Calculated properties

With TM, we obtain for a neutral O interstitial in AuHf (P4/nmm) (32-atom cell) a D(E) averaged from about 0.4 eV below to about 0.4 eV above EF of 0.463 states/eV per atom.
Calculations on PtIr₂Fe (I4̄m2, No. 119) with PET-OMat-S (machine-learned potential) yield a lowest zone-center optical phonon frequency (negative if imaginary) of 127.0 cm⁻¹.
With N12-SX, we obtain for Al₂Rb₂SeS₃ (Pm, No. 6) (remark: doubtful: it includes the strain energy of another functional's geometry) an alloy formation enthalpy from the Ama2 parent compounds RbAlS₂ and RbAlSe₂ of -1.963 meV per atom.
Calculations on Ga₆Zr₁₀C (P3̄1m, No. 162) with DFT-PBEsol yield a D(E) averaged from about 0.4 eV below to about 0.4 eV above EF of 0.841 states/eV per atom.